Calculated properties

- a-InGaZnO (In:Ga:Zn = 2:1:2), In atom (neighbours O at 2.09, 2.15, 2.24, 2.26, 2.37 and 2.38 Å; nearest metal Ga at 3.11 Å; 5.3 Å from the defect) at an O vacancy (charge +1; the missing O was bonded to 1 In and 2 Ga; nearest metals Ga at 1.7 Å, Ga at 1.9 Å, In at 2.6 Å, Ga at 3.1 Å and Zn at 3.4 Å): LAK on r²SCAN geometries (remark: a learned potential made the glass; this form is never the stable one in HSE06) local s spin magnetization inside the PAW sphere 0.001 electrons, p-electron spin moment of the atom within its PAW sphere 0.001 electrons, nd↑ − nd↓ in the atom's PAW sphere 0.001 electrons
- W(CO)6 adsorbed on the α-quartz SiO2 (0001) surface (9.7 geminal silanols nm⁻²), 0.70 intact molecules per nm²: rev-vdW-DF2//r²SCAN+rVV10 (remark: the same calculation in r2SCAN+rVV10 missed its lab check) adsorption energy E_ads (negative = exothermic) -0.44 eV
- hydroxylated monoclinic HfO2(-111), with 2.3 terminal OH, 2.3 bridging OH and 2.3 H2O per nm², band of the O-H stretch of hydrogen-bonded OH bonded to two Hf (3 modes per cell), 1.3 nm² cell: r²SCAN+rVV10 (remark: such values missed their lab check in r2SCAN+rVV10; rough for a hydrogen-bonded group) band position with Morse anharmonic correction 3358 cm^-1
- gas-phase reaction TeMe → Te + Me: a collision-limit estimate on CCSD(T)//PBE0-D3(BJ) (remark: not checked against measurements; spin-orbit coupling is treated only roughly) log10 k∞ (s⁻¹), upper bound, 200 °C -8.7, log10 k∞ (s⁻¹), upper bound, 300 °C -4.4, log10 k∞ (s⁻¹), upper bound, 400 °C -1.4